{"formula": "CH₄ on the 2×1 Ge(100) surface, each dimer half SH- and half H-terminated, with the SH ends all on one side of the row", "case": "molecular adsorption, coverage 0.78 nm⁻²", "xc": "r2SCAN+rVV10", "Bader charge on the adsorbate (net, positive for electron loss) [e]": -0.01, "ΔE_vac on adsorption [eV]": -0.04}
{"formula": "(Sr, Ta) co-doped rutile TiO₂ with 1 Sr and 2 Ta on Ti sites in 16 formula units", "case": "most stable configuration found, fully relaxed cell, P1 symmetry, parent rutile axes a ≤ b, monodomain response at 0 K and fixed strain", "xc": "DFT-LDA", "remark": "the same calculation in r2SCAN+rVV10 missed its lab check; the rutile cell can't hold a distortion that may lower it; the cell is polar, so this may be a frozen ferroelectric's response; undoped rutile TiO2 comes out much too soft", "effective k value along c over ±1 MV/cm": 260, "change in c-axis polarization on applying 1 MV/cm along c with the stiffer polarity [μC/cm2]": 16.38, "U_stored (1 MV/cm, E ∥ c, stiffer polarity) [J/cm³]": 7.49, "induced polarization at 1 MV/cm in the softer direction along the c axis [μC/cm2]": 29.42, "energy storage density at 1 MV/cm in the softer direction along the c axis [J/cm³]": 16.94}
{"formula": "SnCl₄···CH₃CH₂OH precursor complex on the gas-phase protolysis pathway to Sn(CH₃CH₂O)Cl₃ + HCl", "case": "singlet state", "xc": "PW6B95-D3(BJ)//ωB97X-D3(BJ)", "remark": "not checked against measurements", "enthalpy relative to the separated reactants at 298 K [kJ/mol]": -38.3}
{"formula": "a single Mg adatom at a B step (with a triangular microfacet) of Hf(0001)", "xc": "RPBE", "remark": "the same calculation in r2SCAN+rVV10 missed its lab check on metal adatoms; the program warned about an electronic state", "adsorption energy at the step foot, relative to the free atom (negative = bound) [eV]": -1.874}
{"formula": "quartz-type GeO₂", "case": "point defect Rh(Ge), chemical potentials referenced to the elemental phases", "xc": "HSE06 hybrid DFT", "remark": "not converged with the cell's size; a hybrid suits this metal reservoir poorly; not checked against measurements", "formation energy at the VBM for charge state +4 [eV]": 1.48}
{"formula": "(101) surface of α-cristobalite SiO₂ with 4.9 Q³ silanols/nm²", "case": "band of the Si-O stretch of O bonded to In and Si (one mode per cell) at the reacting site after the step In-O-H* + HfCl4 → In-O-HfCl3* + HCl (earlier: InMe3 binds at O-H and loses Me as CH4, then H2O replaces the grafted group's Me with OH, releasing CH4 (twice)), simulation cell of 1.6 nm²", "xc": "DFT (PBEsol)", "remark": "not checked against measurements; another conformer than in r2SCAN+rVV10; the product may have lower forms; rough, from few k-points", "in-plane IR intensity per cell (x + y) [km/mol]": 110}
{"formula": "otherwise clean Si(001)-2×1, with one Ge atom in the nearest like top site that isn't bonded to the site", "case": "reaction SiH2Cl* → SiH2* + Cl* (decomposition of an adsorbed fragment; the group's Cl moves to a surface Si atom that is three or more bonds from its site, and its Si atom bonds to a surface Si atom that is two bonds from its site) at the two atoms of one dimer (Si-SiH2Cl and Si-Cl), 2.36 nm² cell", "xc": "HSE06-D3(BJ)//r2SCAN+rVV10", "remark": "r2SCAN+rVV10 missed its lab check on barriers; a state with two lone dangling bonds may have a lower, spin-polarized form; the reference surface relaxed to a lower form", "E_act [eV]": 0.57, "activation energy of the reverse reaction [eV]": 1.04}
{"formula": "Cu", "sg": "Fm-3m", "case": "Mn-Ti pair (Mn on Cu's site and Ti on Cu's site), 108-site supercell, 3.56 Å apart, on lattice sites 3.57 Å apart, sharing 4 host neighbours", "xc": "r2SCAN meta-GGA", "atomic magnetic moment of manganese [Bohr magnetons]": 3.93, "atomic magnetic moment of titanium [Bohr magnetons]": 0.06}